First-principles data

Compound	Symmetry	System	Theory	Remark	Result
oxidative attack of H2SO5 on the Si–Ge bond of the SiH(GeH3)2–GeH3 cluster model of SiGe in water	-	+3 explicit H2O, [preassociated etchant] = 1 M, one-step oxidation	PBE0-D3(BJ)/SMD//B3LYP-D4	this method missed its lab check; another saddle is lower in this method; ωB97M-V's barriers for Ge and SiGe are far above those from measured etch rates	Gibbs free energy barrier at 25 °C (largest rise from the reactants or any preceding minimum) 127.4 kJ/mol; log₁₀(k_TST/s⁻¹) per bond (25 °C, [preassociated etchant] = 1 M) -9.5
zinc-blende GaAs	F-43m	B on Ga's site next to interstitial H, charge +1, Cs symmetry, atom: the defect's H, with 1 As and 1 Ga as neighbours	r2SCAN meta-GGA	the structure may be metastable in r2SCAN	As–H–Ga bond angle 164 deg
gas-phase dissociation Mo(NMe2)4⁺ → Mo(NMe2)3 + NMe2⁺ (rearranged)	-	-	ωB97M-V//ωB97X-D3(BJ)	not checked against measurements	E_diss at 0 K 3.37 eV
As dangling bond (backed by two Ga and one In) with added OH near the interface of Al2O3 on In0.5Ga0.5As(110)	-	1.0 Å into the In0.5Ga0.5As from interface 2, lower (110) face of In0.5Ga0.5As against Al2O3	TASK	one site in one model; one charge is only metastable; a lower structure may be missing; the passivant also bonds to other atoms; the same calculation in HSE06 missed its lab check	trap energy E_T − E_V for the 0/-1 transition, with respect to the In0.5Ga0.5As valence band 1.31 eV; trap energy E_T − E_V for the 0/-2 transition, with respect to the In0.5Ga0.5As valence band 1.28 eV; trap energy E_T − E_V for the -1/-2 transition, with respect to the In0.5Ga0.5As valence band 1.25 eV
diamond-cubic Ge	#227	complex of substitutional gallium and a germanium vacancy (GaGe–VGe), experimental lattice constants, q = -3	r2SCAN meta-GGA	such values missed their lab check; one k-point can split like atoms by about 0.3 eV	initial-state Ge 2p BE shift vs. pristine bulk (one atom, 2.6 Å from defect center) -1.03 eV; initial-state Ge 2p core-level shift (CLS) in binding energy vs. pristine bulk, mean over 2 atoms 2.7 Å from the defect centre -1.03 eV; initial-state Ge 2p core-level shift (CLS) in binding energy vs. pristine bulk, mean over 3 atoms 3.0 Å from the defect centre -0.71 eV; initial-state Ge 2p core-level shift (CLS) in binding energy vs. pristine bulk, mean over 3 atoms 4.1 Å from the defect centre -0.74 eV; initial-state Ge 2p core-level shift (CLS) in binding energy vs. pristine bulk, mean over 2 atoms 4.2 Å from the defect centre -0.77 eV; initial-state ΔE_B(Ge 2p), defective minus perfect crystal, for a single atom 4.9 Å from the defect centre (lower signed value of 2 site types there) -0.66 eV
monoclinic O2Zr	#14	complex of niobium substituting for zirconium and a hydrogen interstitial defect (Nb_Zr–H_i), charge +1, spin 1/2, about C1 symmetry, nucleus: O with 1 Nb at 2.08 Å and 3 Zr at 2.17 to 2.27 Å, 2.08 Å from the atom with the most spin	HSE06 hybrid DFT	-	smallest-magnitude principal value of the ¹⁷O hyperfine tensor 5.18 MHz; ¹⁷O A-tensor eigenvalue of intermediate magnitude 6.77 MHz; largest-magnitude principal value of the ¹⁷O hyperfine tensor -13.9 MHz; core-polarisation term of the isotropic ¹⁷O HFCC 3.59 MHz
amorphous indium-gallium oxide (1:1 In:Ga)	-	O atom (bonded to 1 In and 2 Ga; 2.60 Å from the defect) at an O vacancy with one H 4.3 Å away (charge -1; as H on metal; the missing O was bonded to 1 In and 2 Ga; the metals nearest to the vacant site are Ga at 1.6 Å, Ga at 1.7 Å, In at 1.8 Å, Ga at 2.7 Å and Ga at 4.2 Å)	r2SCAN meta-GGA	such values missed their lab check; a learned potential made the glass; metals trap two of the electrons, and in HSE06 such forms are almost never as stable as charge +1	¹⁷O quadrupole coupling constant (C_Q) 4.54 MHz; asymmetry parameter of the nuclear quadrupole interaction 0.37
the reaction TaBr5* → TaBr4* + Br* on Al-terminated Al3Ta(110) precovered with 17.2 Al per nm²	-	1.4 nm² cell	optB88-vdW//rev-vdW-DF2	the same calculation in rev-vdW-DF2 missed its lab check on clean surfaces' barriers; the saddle has no imaginary mode on a rigid slab	activation barrier relative to the adsorbed reactant 0.33 eV; TS energy vs. gas-phase reactant -1.18 eV; change in apparent activation energy relative to the clean surface, both measured from the gas phase 1.03 eV
Ni(iPr-dad)2 adsorbed on Al-terminated NiAl(100)	-	iPr-dad: 1,4-diisopropyl-1,4-diazabutadiene	rev-vdW-DF2	-	d_min(N–Al), adsorbate N to surface Al 1.97 angstrom; d_min(C–Al), adsorbate C to surface Al 2.07 angstrom; length of the longest C-C bond within the adsorbed species 1.56 angstrom; r(C–H) within the adsorbate 1.14 angstrom; longest intra-adsorbate Ni-N bond length 2.05 angstrom; longest intra-adsorbate C-N bond length 1.51 angstrom
alpha-Al2O3	-	complex of calcium substituting for aluminum and gallium substituting for aluminum (CaAl–GaAl), charge -1, atom: O with 2 Al at 1.80 to 1.90 Å, 1 Ga at 1.88 Å and 1 Ca at 2.28 Å, 1.9 Å from the defect	HSE06 ΔSCF on r2SCAN geometries	such values missed their lab check	O 1s core-level shift relative to the perfect crystal -0.89 eV
the aqueous cleavage of the B-N bond of B(NH2)(OH)-NHB(NH2)2 (a cluster model of boron nitride) by water	-	3 further explicit waters, in pure water, an alternative to the lowest path found, associative path	DLPNO-CCSD(T)/CBS//B3LYP-D4 plus ωB97M-V/SMD solvation	this method missed its lab check	Gibbs free energy barrier at 25 °C (largest rise from the reactants or any preceding minimum) 100.3 kJ/mol
SiO2(101) (α-cristobalite, 4.9 single silanols/nm²)	-	band of the umbrella of CH3 bonded to N (one mode per cell) at the reacting site after the step O-HfCl3* + MeNH2 → O-HfCl2(NHMe)* + HCl (earlier: HfCl4 binds at O-H and loses Cl as HCl), simulation cell of 1.6 nm²	r2SCAN+rVV10	not checked against measurements; the product may have lower forms	integrated IR absorption intensity per cell, polarised along the surface normal 0.0 km/mol
4H-SiC	P63mc	Al on Si's site next to Ge on Si's site, 4H polytype, charge 0, spin 1/2, on the hexagonal site of Si and the hexagonal site of Si, about C1 symmetry	r2SCAN on HSE06 geometries	probably depends on the cell's size	summed spin population Σρ(Al) 0.02 electrons; summed spin population Σρ(C) 0.96 electrons; summed spin population Σρ(Ge) 0.01 electrons; summed spin population Σρ(Si) 0.02 electrons
the reaction AlH2F* → AlHF* + H* on Al-terminated D023-ZrAl3(110)	-	-	harmonic transition-state theory on r2SCAN+rVV10//rev-vdW-DF2	the same calculation in rev-vdW-DF2 missed its lab check on barriers	log10 of the rate constant of the forward reaction in s⁻¹ at 200 °C 10.3; log10 of the rate constant of the forward reaction in s⁻¹ at 300 °C 10.9; log10 of the rate constant of the forward reaction in s⁻¹ at 400 °C 11.3; log10 of the reverse rate constant in s⁻¹ at 300 °C, per site at unit coverages 11.8; log10 of the reactive sticking probability at 300 °C 0.0
a-InGaZnO (In:Ga:Zn = 3:2:1)	-	O atom (bonded to 4 In; 3.61 Å from the defect) at interstitial H (charge -1; as a hydroxyl; nearest metals Ga at 2.4 Å, Ga at 2.5 Å, Zn at 2.5 Å, In at 2.7 Å and In at 2.7 Å)	HSE06 on r2SCAN geometries	such values missed their lab check; a learned potential made the glass; it may ionize in a larger cell; metals trap two of the electrons, and in HSE06 such forms are almost never as stable as charge +1	¹⁷O quadrupole coupling constant (C_Q) 3.66 MHz
cubic MgO	#225	sodium substituting for magnesium (NaMg), charge 0, spin 1/2, about Cs symmetry, nucleus: Mg with 6 O at 2.02 to 2.13 Å, 2.13 Å from the atom with the most spin	HSE06 hybrid DFT	HSE06, which gave the structure, may spread the hole too far; its structure isn't quite that of the measured centre	C_Q(²⁵Mg) 2.46 MHz; nuclear quadrupole coupling asymmetry η 0.04; ∫(ρ↑ − ρ↓) dV over the atom's Voronoi cell 0.002 electrons; s-orbital spin population in the atom's PAW sphere -0.003 electrons; d-projected spin magnetization within the atom's PAW sphere 0.002 electrons
GaSb (F-43m) with a substitutional magnesium concentration of 1.1×10²¹ cm⁻³ (6.25% of the gallium sublattice)	-	without spin-orbit coupling, r2SCAN+rVV10 cell size and shape kept as before doping, periodically spaced neutral dopants	LAK on r2SCAN geometries	the same calculation in HSE06 missed its lab check	computed hole-induced band gap change in the pristine host (jellium model, equal carrier density) -0.010 eV; optical band gap widening (undoped host, same hole concentration, jellium background) 0.694 eV; optical effective mass m*_opt of the dopant-free host with as many holes and a uniform neutralizing background 0.356 m_0; unscreened plasma energy of the undoped host at the same hole concentration with a jellium background 2.06 eV
Ga-site-doped GaN (P63mc, [B]/([B]+[Ga]) = 6.25%, N_B = 2.7×10²¹ cm⁻³)	-	periodic dopants in the neutral charge state, lattice vectors of the r2SCAN-relaxed undoped host, spin-orbit effects omitted	r2SCAN meta-GGA	not checked against measurements	CB group velocity divided by that of the pristine host, corrected for supercell folding and taken at the level one electron per impurity atom would reach 0.88; Bloch spectral weight of the unfolded CB where E_F would lie if each dopant donated one electron 77 %; B character of the CB (at E_F for 1 e⁻ per dopant) 4.8 %; percentage contribution of the replaced atom to the undoped conduction band, at the level it would fill to if each dopant gave one electron 2.2 %
a single Co adatom on Cu(100) with a quarter monolayer of S	-	-	GGA-PBEsol	not checked against measurements; the added element's arrangement is assumed	activation energy for adatom hopping along the easiest direction 1.321 eV
tetragonal SrTiO3	I4/mcm	Co on Ti's site, charge -1, spin 2, about C1 symmetry, nucleus: Ti with 6 O at 1.84 to 2.04 Å, 3.87 Å from the atom with the most spin, mean of 3 alike	r2SCAN on HSE06 geometries	the ground state is unsure; some of the distortion may be the host's own	∫(ρ↑ − ρ↓) dV over the atom's Voronoi cell 0.013 electrons
reaction CO* → C* + O* on Al-terminated RuAl(100) precovered with 11.2 CO per nm²	-	A = 1.07 nm²	rev-vdW-DF2	this method missed its lab check on clean surfaces' barriers; the surface itself rearranges; it binds differently on the clean surface	change in apparent activation energy relative to the clean surface, both measured from the gas phase 2.12 eV
Si–Si bond-breaking reaction in H2O solution between the HF2⁻ anion and an edge Si(OH)2-Si unit of the H-saturated Si10 cage representing a silicon (100) facet	-	associative alternative to the lowest reaction path identified, at 1 M etchant with 3 more explicit waters	ωB97M-V/SMD//B3LYP-D4	this method missed its lab check	Gibbs free energy barrier at 25 °C (largest rise from the reactants or any preceding minimum) 57.4 kJ/mol
amorphous gallium-zinc oxide (1:2 Ga:Zn)	-	Zn atom (bonded to 3 O; to 4 O without the defect; 2.96 Å from the defect) at interstitial H (charge -1; as a hydroxyl; nearest metals Ga at 2.4 Å, Zn at 2.5 Å, Zn at 2.5 Å, Zn at 2.7 Å and Zn at 2.7 Å)	r2SCAN meta-GGA	not checked against measurements; a learned potential made the glass; metals trap two of the electrons, and in HSE06 such forms are almost never as stable as charge +1; includes a lasting rearrangement of the glass; without the cell's charged background, about 0.2 eV higher per unit of positive charge; with the core hole its sign may differ	initial-state zinc 1s core-electron binding energy minus its mean value in the film without defects 0.94 eV; initial-state contribution to the Zn 1s binding energy shift, referenced to the same atom with no defect present 0.43 eV
distorted cubic TaN(100) without adsorbates	-	Si atom (bonded to H and 3 C) of intact adsorbed SiHMe3, surface coverage 0.65 nm⁻²	PBEsol ΔSCF on r2SCAN+rVV10 geometries	its lab check passed, but had no case like this; the thin slab distorts; the surface is metastable, as it has a lower form; the slab is probably too thin, so it may be 0.4 eV off; at best metastable, as a reacted form is lower; the hole is probably overscreened in this small cell	E_B(Si 2p3/2) (E_F = 0, calibrated to one experimental line) 101.62 eV